r2SCAN+rVV10 gives the band of the symmetric C-H stretch of CH3 bonded to Si (3 modes per cell) at the reacting site after the step O-H* + SiMe3Cl → O-SiMe3* + HCl on amorphous SiO₂ surface with 4.1 OH groups per nm² (1.5 nm² cell) (remark: such values missed their lab check in r2SCAN+rVV10; one small patch, and a learned potential made the glass; the product may have lower forms) an intensity-weighted mean harmonic frequency of 2996 cm^-1, a fundamental frequency in the Morse oscillator model of 2869 cm^-1 and a harmonic wavenumber after deuteration (H → D) of 2154 cm^-1. rev-vdW-DF2 predicts that the band of the symmetric C-H stretch of CH2 bonded to C and Si (mixed with the symmetric C-H stretch of CH2 bonded to two C; one mode per cell) at the reacting site after the step Si-H* + Si(nPr)Cl3 → Si-Si(nPr)Cl2* + HCl on Si(100)-(2×1):H with one H bonded to each Si of every dimer (1.2 nm² cell) (remark: the product may have lower forms) has a harmonic normal-mode frequency of 2915 cm^-1.